| compound | space group | system | method | remark | result | lab value |
|---|---|---|---|---|---|---|
| Se2TeY2 | #164 | - | PBEsol | - | static dielectric constant κ 19.1 | - |
| AgY2 | #140 | - | r2SCAN | - | calculated band gap 0.00 eV | - |
| Os2Se5 | #12 | - | MACE-MPA-0 (machine-learned potential) | - | atomic volume 25.3 Å³ per atom | - |
| CoNb2Ni3 | #166 | - | optB88-vdW | - | atomic volume 12.9 Å³ per atom | - |
| CaI4Sn | #12 | - | LDA | without LO-TO splitting | highest-frequency Γ mode without LO–TO splitting 205 cm^-1 | - |
| Ba2FHI2 | #115 | +0.8% axial strain in the [110] direction | LDA | - | energy relative to the unstrained structure 0.269 meV per atom; stress along the uniaxial loading direction (positive for tension) 0.466 GPa | - |
| Co3NiV2 | #65 | under 5 GPa | HSE06 | - | atomic volume 10.6 Å³ per atom | - |
| YSc2In3N6 | P-3m1 | - | rMS-RPBEl | - | average electron effective mass 0.36 m_e | - |
| K2HgSiS4 | I-42m | - | r2SCAN | - | directional harmonic mean hole mass ⟨1/mh*⟩⁻¹ 1.544 m_e | - |
| InTiZr4 | #123 | - | MACE-MPA-0 (machine-learned potential) | - | E_form -0.08 eV/atom | - |
| P2Pb2Te5 | #164 | - | HSE06 | - | calculated band gap 0.54 eV | - |
| zinc-blende BP | - | +2% axial strain in the [110] direction | r2SCAN | - | lowest zone-centre optic mode frequency (negative when imaginary) 791.6 cm^-1; mean electronic dielectric constant ε∞ 8.766; directionally averaged long-wavelength refractive index 2.961 | unstrained BP (F-43m): electronic permittivity = 7.8 (300 K), refractive index = 3 |
| AgGa3Sc2 | #25 | under 16 GPa | PET-OMat-S (machine-learned potential) | - | atomic volume 15.9 Å³ per atom | - |
| pyrite-type O2Pb | - | - | r2SCAN | - | a-axis lattice constant 5.367 angstrom; theoretical density 10.28 g/cm³; mean NN distance 2.191 angstrom; shortest O–neighbor distance in the first coordination shell 2.191 angstrom; maximum distance from O to its first-shell neighbors 2.191 angstrom | O2Pb (P42/mnm): density = 9640 kg/m³ (298 K) |
| Ba3In2O5Se | #123 | - | PBEsol | - | bulk modulus B 79 GPa | - |
| Ir2O8TaV | #71 | +1% isotropic strain within the (001) plane | r2SCAN | - | maximum distance from Ir to its first-shell neighbors 2.024 angstrom; lattice strain Δd/d0 of the (001) planes -0.396 % | - |